DFT results

HSE06 predicts that triclinic Eu(H₂PO₄)₂ (space group P1) has a calculated direct band gap of 3.10 eV.
r²SCAN+rVV10 predicts that monoclinic C₆H₆N₂O (space group P2₁/c) has a calculated direct band gap of 3.82 eV.
HSE06 gives monoclinic NaAsTe₂ (space group C2) a calculated direct band gap of 1.27 eV, a calculated band gap with SOC of 0.82 eV and a calculated SOC-corrected minimum direct gap of 1.16 eV.
HSE06 predicts that Ba2TmCu3O6 (space group P4/mmm) (remark: 4f levels left out) has a calculated direct band gap of 3.10 eV.
HSE06 gives alpha-MoO₃·H₂O a calculated direct band gap of 4.75 eV and a calculated band gap with SOC of 4.67 eV.
HSE06 gives HgCd3Se4 (space group Pmn21) a calculated direct band gap of 1.14 eV, a calculated band gap with SOC of 1.01 eV and a calculated SOC-corrected minimum direct gap of 1.01 eV.
HSE06 gives trigonal RbK₃(TeO₃)₂ (space group P321) a calculated direct band gap of 4.87 eV, a calculated band gap with SOC of 4.64 eV and a calculated SOC-corrected minimum direct gap of 4.86 eV.
HSE06 gives monoclinic Sr₅SnS₆ (space group C2/m) a calculated direct band gap of 3.07 eV, a calculated band gap with SOC of 2.78 eV and a calculated SOC-corrected minimum direct gap of 3.06 eV.
HSE06 predicts that monoclinic Ca₂RhTiO₆ (space group P2₁/c) has a calculated direct band gap of 1.42 eV.
HSE06 predicts that triclinic NH₄FeBr₃ (space group P1) has a calculated direct band gap of 3.83 eV.
HSE06 predicts that CsCu2Br2Cl (space group Cmcm) has a calculated direct band gap of 3.28 eV and a calculated band gap with SOC of 3.26 eV.
HSE06 predicts that monoclinic SrP₂S₆ (space group C2/c) has a calculated direct band gap of 3.11 eV and a calculated band gap with SOC of 3.02 eV.